DFT results

According to RPBE//rev-vdW-DF2, the reaction CHCHCHCHCH* → CHCHCHCCH* + H* on Cu(111) (remark: not checked against measurements) has a reaction energy at infinite separation of the adsorbed species of 0.33 eV.
According to DFT-r2SCAN, the tetragonal (P42/nmc) phase of ZrO2 doped with Ga on 6.25% of cation sites, with 1.56% of the O sites vacant for charge compensation (on a (001) polar-phase template at -3% epitaxial strain, in its own energetically favored orientation, one Zr30Ga2O63 quasirandom configuration) (remark: not checked against measurements) has a ⟨ε_∞⟩ of 4.98.